Computed values

Compound	Case	Method	Remark	Result
substrate-free HfO2 film with a thickness of 8 cation layers, cut parallel to the (110) plane of the polar Pca21 crystal	polar axis c, with 1 H2O taken up on each face per 36 Å² cell	one-shot HSE06 on r2SCAN+rVV10 orbitals and geometries	the same calculation in r2SCAN+rVV10 missed its lab check	surface energy σ (mean of both faces, relative to the crystal and free H2O at 0 K) 0.73 J/m²; ΔE_ads per H2O vs. the bare slab (exothermic if negative) -2.146 eV
substrate-free ZrO2 film 6 cation layers thick, cut parallel to the (100) plane of the antipolar Pbca crystal	indexed on a 10.1 × 5.3 × 5.1 Å cell, with 1 × (O added as a peroxide) on each face per 27 Å² cell	r2SCAN+rVV10	not checked against measurements	surface energy σ (mean of both faces, relative to the crystal and free O2 at 0 K) 2.15 J/m²; total energy referenced to the bulk monoclinic (P21/c) crystal and isolated O2 molecules at T = 0 K 618.7 meV per cation; bulk energy difference ΔE, parent phase minus monoclinic (P21/c) phase 21.0 meV per cation; energy to add oxygen from O2 to the adsorbate-free film as peroxide, per added atom (negative if downhill) 0.049 eV; magnitude of the vacuum potential step across the slab 0.00 eV; ionization energy shift with respect to the bare film (referenced to the bulk band edge, average of both faces) 0.04 eV
vacuum-separated Hf0.5Zr0.5O2 (001) slab containing 2 cation planes and constructed from the tetragonal structure (space group P42/nmc)	indexed on a 3.6 × 3.6 × 5.2 Å cell, Hf and Zr in alternate planes, in-plane lattice relaxed, with areas as cut, bare, held to its symmetry	one-shot HSE06 on r2SCAN+rVV10 orbitals and geometries	not checked against measurements; keeps its phase only while its symmetry is held	surface energy σ (mean of both faces) 0.59 J/m²; energy measured from that of the bulk P21/c monoclinic structure 594.0 meV per cation